Computed values

Crystal & Space group & System & Theory & Remark & Result \\
\hline
pseudomorphically strained Ni thin film on face-centered cubic Co(110) & - & 1 ML & r2SCAN+rVV10 & - & WF 4.60 eV; minimum first-layer–substrate Co distance 2.36 Å; Bader partial charge per atom in the first layer -0.10 e; unsigned Hirshfeld spin moment per atom in the outermost layer 0.82 μB; d-band center of the top layer relative to the Fermi level -1.83 eV \\
bare TiN(100) & - & full inhibitor layer of trimethoxy(propyl)silane (bound by Si(nPr)(OMe)3 → SiC5H13O2* + CH3O*), 1.78 nm² cell, 1.7 molecules per nm² & r2SCAN+rVV10 & its electronic state is in doubt & electron work function 1.96 eV \\
RhSi & Pnma & free-standing 0.64 nm thick (001) film, 8 atomic layers, both faces Si-terminated and cut 0.93 Å above the next Rh layer & r²SCAN & this method missed its lab check on elements' work functions & work function Φ 4.93 eV \\
coherently strained Ru on V(110) & - & 1 ML & r2SCAN+rVV10 & the slab's magnetism may be an artefact & WF 4.69 eV; minimum first-layer–substrate V distance 2.46 Å; Bader partial charge per atom in the first layer -0.48 e; unsigned Hirshfeld spin moment per atom in the outermost layer 0.00 μB; d-band center of the top layer relative to the Fermi level -1.73 eV \\
Br adsorbed on clean Cu(100), coverage 7.9 nm⁻² & - & surface unit cell of 1.01 nm² & RPBE//r2SCAN+rVV10 & r2SCAN+rVV10 missed its lab check on level shifts & WF 4.77 eV; work function change relative to the unmodified surface 0.43 eV \\
NiSi & Pnma & free-standing 0.47 nm diameter [001] nanowire, 8-atom Ni4Si4 repeat unit & PBEsol on rescaled r2SCAN geometries & this method missed its lab check on elements' work functions & work function Φ 4.68 eV \\
AlNi & Pm-3m & free-standing 3 nm thick (100) film, 21-layer slab, Al-terminated on both sides & RPBE on rescaled r2SCAN geometries & this method missed its lab check on elements' work functions & work function Φ 3.85 eV \\
Ru & P6_3/mmc & free-standing 2.35 nm thick (10-10) film, atomic layers: 20, termination: Ru (both surfaces), as-cut outer layer spacing: 0.78 Å & r²SCAN & this method missed its lab check on elements' work functions; magnetic here, unlike the bulk, perhaps spuriously & work function Φ 4.76 eV \\
coherently strained Pb on W(100) & - & θ = 2 ML & r2SCAN+rVV10 & the slab's magnetism may be an artefact & WF 3.63 eV; minimum first-layer–substrate W distance 3.02 Å; Bader partial charge per atom in the first layer -0.13 e; unsigned Hirshfeld spin moment per atom in the outermost layer 0.00 μB \\
clean (001) surface of C54-TiSi2 & - & full inhibitor layer of trimethoxy(propyl)silane (bound by Si(nPr)(OMe)3 → SiC5H13O2* + CH3O*), in-plane cell area 1.57 nm², areal density of 1.3 molecules/nm² & r2SCAN+rVV10 & sensitive to the site; the slab has a lower form & electron work function 2.71 eV \\
NbAs & I41md & free-standing 0.52 nm thick (100) film, 3 atomic layers & r²SCAN & this method missed its lab check on elements' work functions; magnetic here, unlike the bulk, perhaps spuriously & work function Φ 4.57 eV \\
Nb & Im-3m & free-standing 0.83 nm diameter [110] nanowire, 14 atoms/cell & PBEsol on rescaled r2SCAN geometries & this method missed its lab check on elements' work functions & work function Φ 3.52 eV \\
CHC adlayer on the Si-terminated ZrSi2(021) surface (c < a < b) & - & 0.92 nm² surface supercell & rev-vdW-DF2 & - & work function at a coverage of 1.1 per nm² 4.71 eV; average Bader charge per adsorbate at a coverage of 1.1 nm⁻² -2.16 e; work function at a coverage of 2.2 per nm² 4.49 eV; average Bader charge per adsorbate at a coverage of 2.2 nm⁻² -2.17 e; work function at a coverage of 3.3 per nm² 4.30 eV; average Bader charge per adsorbate at a coverage of 3.3 nm⁻² -2.18 e \\
pseudomorphic Cu on Pt(111) & - & 2 monolayers & r2SCAN+rVV10 & the slab's magnetism may be an artefact & WF 4.43 eV; minimum first-layer–substrate Pt distance 2.61 Å; Bader partial charge per atom in the first layer 0.21 e; unsigned Hirshfeld spin moment per atom in the outermost layer 0.00 μB; d-band center of the top layer relative to the Fermi level -2.32 eV \\
initially bare W(110), after adsorbing 3.5 F per nm² & - & 0.85 nm² cell & r2SCAN+rVV10 & this method missed its lab check on level shifts & WF 5.11 eV; work function change relative to the unmodified surface 0.18 eV \\
N(CH3)2 on γ-phase TiAl(110) with Al termination & - & 1.37 nm² surface supercell & rev-vdW-DF2 & the surface itself rearranges & work function at a coverage of 6.6 per nm² 3.44 eV; average Bader charge per adsorbate at a coverage of 6.6 nm⁻² -0.87 e \\
Co(0001) with an adlayer of B atoms & - & 0.85 nm² surface supercell & rev-vdW-DF2 & the surface itself rearranges; at best metastable in rev-vdW-DF2; lies above a mixture of thinner and denser layers in rev-vdW-DF2; may be far too high, as forms that rebuild the surface were set aside & work function at a coverage of 11.8 per nm² 5.29 eV; average Bader charge per adsorbate at a coverage of 11.8 nm⁻² -0.17 e \\
NiSi2 & Fm-3m & free-standing 1.21 nm diameter [100] nanowire, 48-atom Ni16Si32 repeat unit & PBEsol on rescaled r2SCAN geometries & this method missed its lab check on elements' work functions & work function Φ 4.78 eV \\
an adlayer of atomic N on Co/Si-terminated CoSi(100) & - & 1.17 nm² cell & rev-vdW-DF2 & the surface itself rearranges; at best metastable in rev-vdW-DF2; may be far too high, as forms that rebuild the surface were set aside & work function at a coverage of 11.1 per nm² 5.53 eV; average Bader charge per adsorbate at a coverage of 11.1 nm⁻² -1.86 e; work function at a coverage of 12.8 per nm² 5.48 eV; average Bader charge per adsorbate at a coverage of 12.8 nm⁻² -1.83 e \\
Al3Sc & Pm-3m & free-standing 1.42 nm thick (111) film, 6 atomic layers & PBEsol on rescaled r2SCAN geometries & this method missed its lab check on elements' work functions & work function Φ 4.37 eV \\
an adlayer of atomic P on Co/Si-terminated CoSi2(110) & - & 1.21 nm² cell & rev-vdW-DF2 & - & work function at a coverage of 9.9 per nm² 5.50 eV; average Bader charge per adsorbate at a coverage of 9.9 nm⁻² -0.41 e; work function at a coverage of 12.4 per nm² 4.98 eV; average Bader charge per adsorbate at a coverage of 12.4 nm⁻² -0.33 e; work function at a coverage of 14.8 per nm² 4.67 eV; average Bader charge per adsorbate at a coverage of 14.8 nm⁻² -0.25 e \\
an adlayer of CHC on Hf/N-terminated HfN(100) & - & 1.03 nm² cell & rev-vdW-DF2 & - & work function at a coverage of 6.8 per nm² 3.97 eV; average Bader charge per adsorbate at a coverage of 6.8 nm⁻² -0.76 e \\
MoSi2 & I4/mmm & free-standing 0.82 nm diameter [110] nanowire, 18-atom Mo6Si12 repeat unit & PBEsol on rescaled r2SCAN geometries & this method missed its lab check on elements' work functions & work function Φ 4.70 eV \\
NbSi2 & P6222 & free-standing 0.65 nm diameter [0001] nanowire, 15 atoms per repeat, as Nb5Si10 & PBEsol on rescaled r2SCAN geometries & this method missed its lab check on elements' work functions; partly reconstructed from the ideal cut & work function Φ 4.53 eV \\
adsorbed layer of F atoms on Al-terminated Al3Ti(110) & - & 1.4 nm² surface supercell & rev-vdW-DF2 & lies above a mixture of thinner and denser layers in rev-vdW-DF2 & work function at a coverage of 2.1 per nm² 4.47 eV; average Bader charge per adsorbate at a coverage of 2.1 nm⁻² -0.98 e; work function at a coverage of 4.3 per nm² 4.62 eV; average Bader charge per adsorbate at a coverage of 4.3 nm⁻² -0.98 e \\
H adsorbed on clean Al(111), coverage 10.9 nm⁻² & - & surface unit cell of 0.83 nm² & r2SCAN+rVV10 & a rebuilt layer, which a real surface needn't reach; this method missed its lab check on level shifts & WF 4.23 eV; work function change relative to the unmodified surface 0.04 eV \\
an adlayer of AlCl on Mo(111) & - & 1.2 nm² cell & rev-vdW-DF2 & - & work function at a coverage of 2.5 per nm² 4.77 eV; average Bader charge per adsorbate at a coverage of 2.5 nm⁻² 0.08 e; work function at a coverage of 3.3 per nm² 4.88 eV; average Bader charge per adsorbate at a coverage of 3.3 nm⁻² 0.12 e; work function at a coverage of 4.2 per nm² 4.93 eV; average Bader charge per adsorbate at a coverage of 4.2 nm⁻² 0.18 e \\
AlIr & Pm-3m & free-standing 1.84 nm diameter [110] nanowire, 84-atom Al42Ir42 repeat unit & r²SCAN & this method missed its lab check on elements' work functions & work function Φ 4.44 eV \\
single Mn atom on freestanding graphene containing a C monovacancy at 6% biaxial tension & - & as adsorbed, periodic sheet model with 71 atoms & r2SCAN+rVV10 & - & work function on the side with the atom 4.39 eV \\
coherently strained Rh on Ni(100) & - & θ = 3 ML & r2SCAN+rVV10 & - & WF 5.31 eV; minimum first-layer–substrate Ni distance 2.59 Å; Bader partial charge per atom in the first layer -0.08 e; unsigned Hirshfeld spin moment per atom in the outermost layer 0.11 μB; d-band center of the top layer relative to the Fermi level -2.19 eV \\
an adlayer of Cp on Si-terminated Mo5Si3(110) & - & 1.01 nm² cell & rev-vdW-DF2 & - & work function at a coverage of 4.0 per nm² 4.17 eV; average Bader charge per adsorbate at a coverage of 4.0 nm⁻² -0.97 e; work function at a coverage of 5.0 per nm² 4.18 eV; average Bader charge per adsorbate at a coverage of 5.0 nm⁻² -0.71 e \\
ZrN & Fm-3m & free-standing 1.19 nm thick (111) film, 9 atomic layers, both faces Zr-terminated & PBEsol on rescaled r2SCAN geometries & this method missed its lab check on elements' work functions & work function Φ 4.37 eV \\